NiSO (R3m), sheet, 1 layer
functional: PBE+D2
calculated lowest direct bandgap: 0.923 eV

ScTaO4 (I-4m2), (100) surface, 3.9 Å film
functional: LAK
calculated lowest direct bandgap: 5.290 eV